Hf2SiPTe2 in P-4m2 by rVV10 → average volume per atom 23.1 A^3/atom
tetragonal Ni2AgAl3 in P4/mmm by PET-OMat-S (machine-learned potential) → average volume per atom 13.5 A^3/atom